| compound | space group | theory | result |
|---|---|---|---|
| Mg4WRh5 | P4/mmm | r²SCAN | mean Bader atomic volume of magnesium 5.1 Å³; mean Bader atomic volume of tungsten 14.5 Å³; mean Bader atomic volume of rhodium 22.4 Å³ |
| CaMo2O4 | Cm | r2SCAN+U | mean Bader atomic volume of calcium 11.8 Å³; mean Bader atomic volume of molybdenum 12.7 Å³; mean Bader atomic volume of oxygen 13.0 Å³ |
| GaAl8 | I4/mmm | r²SCAN | mean Bader atomic volume of gallium 19.9 Å³; mean Bader atomic volume of aluminum 15.5 Å³ |
| Am5V2O12 | C2/m | r2SCAN+U | mean Bader atomic volume of americium 17.3 Å³; mean Bader atomic volume of vanadium 6.9 Å³; mean Bader atomic volume of oxygen 13.3 Å³ |
| MnNi5 | Amm2 | r²SCAN | mean Bader atomic volume of manganese 10.2 Å³; mean Bader atomic volume of nickel 11.2 Å³ |
| Ni3SnTe5 | P2/m | r²SCAN | mean Bader atomic volume of nickel 13.3 Å³; mean Bader atomic volume of tin 23.4 Å³; mean Bader atomic volume of tellurium 27.8 Å³ |
| Ca4Pt3Ag | R-3m | r²SCAN | mean Bader atomic volume of calcium 13.0 Å³; mean Bader atomic volume of platinum 31.6 Å³; mean Bader atomic volume of silver 26.6 Å³ |
| Ca2Rh3P3 | Pmmn | r²SCAN | mean Bader atomic volume of calcium 12.4 Å³; mean Bader atomic volume of rhodium 18.6 Å³; mean Bader atomic volume of phosphorus 17.8 Å³ |